Computed values

## Ti2PbSiO8 (P3m1, trigonal), P = 4 GPa
PBEsol results
relative volume variation: -3.896 %